ZnRu$_2$Zr in P4/mmm, tetragonal was studied in r²SCAN, where its volume equals 15.2 Å³/atom.
Nb$_2$ZrZnO$_8$ in P2, monoclinic was studied in r²SCAN, where its mean Bader basin volume (Zn) equals 9.1 Å³, its mean Bader basin volume (Zr) equals 10.1 Å³, its mean Bader basin volume (Nb) equals 9.1 Å³ and its mean Bader basin volume (O) equals 12.8 Å³.
Within r²SCAN, Ca$_5$Ge$_2$As$_6$ in Pbam, orthorhombic is found to have an electron density of states mass of 0.19 m_e, an effective density of conduction states at 300 K of 2e+18 per cm³, a distance to the next conduction band of 0.18 eV, a hole mass of 0.42 m_e, a hole density of states mass of 1.4 m_e and an effective density of valence states at 300 K of 4.1e+19 per cm³.
Within r²SCAN, AgSc(CO3)2 in C2/c is found to have an electron mass (at 3° from a) of 1.2 m_e, an electron mass (along b) of 1.4 m_e and an electron mass (at 3° from the normal to the ab plane) of 6.1 m_e.
C$_8$H$_{10}$Cu$_2$F$_4$N$_4$O$_2$ in P2$_1$/c, monoclinic was studied in r²SCAN+rVV10, where its field gradient Vzz (Cu) equals -18.8 ×10²¹ V/m², its field gradient's asymmetry (Cu) equals 0.08, its quadrupole coupling size (Cu) equals 100 MHz, its highest NQR line (Cu) equals 50.1 MHz, its field gradient Vzz (O) equals -10.5 ×10²¹ V/m² and its field gradient's asymmetry (O) equals 0.70.
Sn$_2$NiMgLa in P4/nmm, tetragonal was studied in r²SCAN, where its electrons per atom (filled shells, Sn 5s) equals 1.4, its band centre from the Fermi level (filled shells, Sn 5s) equals -7.64 eV, its electrons per atom (filled shells, Sn 5p) equals 3.2 and its band centre from the Fermi level (filled shells, Sn 5p) equals -2.62 eV.
Within r²SCAN, Na2PbP2O7 in P-1 is found to have a mean Bader charge (Na) of 0.90 e, a mean Bader charge (Pb) of 1.49 e, a mean Bader charge (P) of 3.85 e and a mean Bader charge (O) of -1.57 e.
Mn$_2$KCs$_3$Br$_9$ in P$\bar{3}$m1, trigonal was studied in r²SCAN+U+rVV10, where its field gradient Vzz (K) equals -0.88 ×10²¹ V/m², its field gradient's asymmetry (K) equals 0.00, its quadrupole coupling size (K) equals 1.29 MHz, its highest NQR line (K) equals 0.643 MHz, its field gradient Vzz (Mn) equals 0.68 ×10²¹ V/m² and its field gradient's asymmetry (Mn) equals 0.00.
Ag$_7$Sr$_2$ in Cmcm, orthorhombic was studied in r²SCAN, where its electrons per atom (filled shells, Ag 4d) equals 9.9 and its band centre from the Fermi level (filled shells, Ag 4d) equals -4.91 eV.
Within r²SCAN+rVV10, C$_{16}$H$_{20}$MnN$_{10}$O$_4$S$_2$ in P$\bar{1}$, triclinic is found to have a mean Bader basin volume (Mn) of 10.4 Å³, a mean Bader basin volume (C) of 9.1 Å³, a mean Bader basin volume (O) of 17.6 Å³, a mean Bader basin volume (N) of 15.2 Å³, a mean Bader basin volume (H) of 4.4 Å³ and a mean Bader basin volume (S) of 32.0 Å³.
C$_8$H$_6$N$_2$ in P2$_1$2$_1$2$_1$, orthorhombic was studied in r²SCAN+rVV10, where its hole mass (along b) equals 2.1 m_e, its hole mass (along c) equals 5.6 m_e and its hole mass (along a) equals 9.6 m_e.
Within r²SCAN, ZnCd$_2$TeO$_6$ in R3, rhombohedral is found to have an energy above hull of 41 meV/atom, a cohesive energy of 3.63 eV/atom, a density of 7.24 g/cm³ and a formation energy with spin-orbit coupling of -1.325 eV/atom.
Within r²SCAN + spin-orbit coupling, VLiRb$_2$Se$_4$ in Fddd, orthorhombic is found to have a valence spin splitting of 0.00 meV, a valence spin splitting coefficient α of 0.00 eV Å, a conduction spin splitting of 0.00 meV and a conduction spin splitting coefficient α of 0.00 eV Å.
PtSrSi$_3$ in I4mm, tetragonal was studied in r²SCAN, where its mean Bader basin volume (Sr) equals 17.0 Å³, its mean Bader basin volume (Pt) equals 25.8 Å³ and its mean Bader basin volume (Si) equals 16.6 Å³.
ErNd$_2$K$_3$O$_6$ in C2/m, monoclinic was studied in r²SCAN (remark: 4f levels left out), where its energy above hull equals 9 meV/atom and its density equals 5.44 g/cm³.
Within r²SCAN, AuSc$_2$Se in Cmcm, orthorhombic is found to have a width of hyperbolic range of 0.00 eV and a mean interband ε2 from 800 to 2500 nm of 26.
PdRh$_5$Ta$_6$ in Immm, orthorhombic was studied in r²SCAN, where its reflectance (450 nm) equals 56 %, its reflectance (550 nm) equals 60 %, its reflectance (633 nm) equals 57 % and its reflectance (650 nm) equals 56 %.
V$_2$SiO$_5$ in Fddd, orthorhombic was studied in r²SCAN+U, where its shear modulus equals 73.0 GPa, its Young's modulus equals 195 GPa, its Poisson ratio equals 0.34, its density equals 3.88 g/cm³, its hydrostatic bulk modulus equals 195 GPa and its universal anisotropy index equals 0.50.
Within r²SCAN+rVV10 shifted to the HSE06 gap, TlAgIn$_2$Cl$_8$ in R$\bar{3}$ is found to have a refractive index at long wavelengths of 1.86, an electronic permittivity of 3.45, a refractive index at 589 nm of 1.90, a birefringence at long wavelengths of 0.013, a birefringence at 589 nm of 0.015 and a Abbe number of 29.
Ag4Ga3Al in C2/m was studied in r²SCAN, where its states at the Fermi level equals 0.30 per eV per atom.
The 151Eu Mössbauer parameters of EuSb₂F₁₂ in C2 was studied in r²SCAN+rVV10, where its isomer shift against EuF3 (Eu) equals -13.7 mm/s, its quadrupole coupling (Eu) equals -4.02 mm/s, its field gradient Vzz (Eu) equals -3.20 ×10²¹ V/m² and its field gradient's asymmetry (Eu) equals 0.36.
Within r²SCAN, Zn$_2$MgNaF$_8$ in C2/m, monoclinic is found to have a site moments (Zn) of 0.17 μB.
InNa$_2$BS$_4$ in I$\bar{4}$, tetragonal was studied in HSE, where its calculated band gap equals 3.60 eV.
NiCoS4 in P21/c was studied in r²SCAN, where its net moment equals 0.17 μB/atom.
Within r²SCAN, Cu$_2$ErTbO$_4$ in P$\bar{3}$m1, trigonal is found to have a distance to the next valence band of 0.00 eV.
Within r²SCAN, ZnAu$_8$Mn$_2$ in C2/m, monoclinic is found to have a mean Bader charge (Mn) of 1.03 e, a mean Bader charge (Au) of -0.34 e and a mean Bader charge (Zn) of 0.69 e.
AlZnSb$_2$ in I$\bar{4}$2d, tetragonal was studied in r²SCAN+rVV10, where its states at Fermi level with spin-orbit coupling equals 0.51 per eV per atom.
Ga$_3$Ir$_4$Sr$_2$Ge in P$\bar{4}$m2, tetragonal was studied in r²SCAN, where its electrons per atom (filled shells, Ir 5d) equals 8.2, its band centre from the Fermi level (filled shells, Ir 5d) equals -2.46 eV, its electrons per atom (filled shells, Ga 4s) equals 1.3, its band centre from the Fermi level (filled shells, Ga 4s) equals -6.94 eV, its electrons per atom (filled shells, Ga 4p) equals 2.2 and its band centre from the Fermi level (filled shells, Ga 4p) equals -3.26 eV.
Within r²SCAN, Er12Re5C15 in P-62m is found to have a plasma frequency of 1.56 eV, a rms Fermi velocity of 2.70 ×10⁵ m/s, a resistivity times mean free path of 58.8 ×10⁻¹⁶ Ω m², a lowest plasma frequency of 1.37 eV, a highest plasma frequency of 1.65 eV and a resistivity times mean free path along best axis of 55.5 ×10⁻¹⁶ Ω m².
Rh$_4$MoZr$_5$ in P4/mmm, tetragonal was studied in r²SCAN (remark: metallic, and in good metals electrons carry most of the heat), where its bulk over shear modulus equals 3.85, its longitudinal sound speed equals 5.04 km/s, its transverse sound speed equals 2.21 km/s, its mean sound speed equals 2.50 km/s, its Debye temperature equals 285 K and its minimum lattice thermal conductivity equals 0.77 W/(m K).
Within r²SCAN+U, W$_3$FeLi$_4$O$_{12}$ in P2, monoclinic is found to have a mean electron mass of 2.60 m_e.
La4CuNiO8 in C2/m was studied in r²SCAN+U, where its energy above hull equals 27 meV/atom and its density equals 7.05 g/cm³.